When a surface Al atom (bonded to 3 O, and to I of the adsorbate; 0.4 Å above the adsorbate-free surface's top heavy atom; one of 3 alike) beside reacted HfI4 (split into HfI3 (on Al and O) and I (on Al)) on pristine (0001) facet of α-phase Al₂O₃ (coverage 0.73 per nm²) is calculated with PBEsol ΔSCF on r2SCAN+rVV10 geometries (remark: its lab check passed, but had no case like this; its calibration, in a metal, may not carry over; other products may be lower), the Al 2p3/2 binding energy (referenced to the vacuum level of the adsorbate-free surface, calibrated to one measured line) is 78.89 eV.